Calculated properties

formula & theory & remark & result \\
\hline
amorphous Si$_{35.9}$Mg$_{4.9}$O$_{24.3}$N$_{34.9}$ & r²SCAN+rVV10 & a learned potential made the glass; this method failed its lab check; its conductivities tend to be low & k$_{AF}$ (T = 600 K) 1.53 W/m·K \\
amorphous arsenic-selenium (28 at.% As and 72 at.% Se) & DFT (r2SCAN) & a learned potential made the glass & ε(0) 9.960 \\
amorphous 51ZnO-30SiO₂-19WO₃ (mol%) & r²SCAN+rVV10 & a learned potential made the glass & mass density 4.77 g/cc \\
amorphous Sn$_{16.8}$In$_{14.3}$Ga$_{5.5}$O$_{63.4}$ & r²SCAN+rVV10 & a learned potential made the glass & mass density 6.555 g/cc; tensile modulus 114.923 GPa; average number of nearest neighbors per cation 5.739; mean bond length ⟨d⟩ 2.093 angstrom; formation energy per atom -1.797 eV per atom \\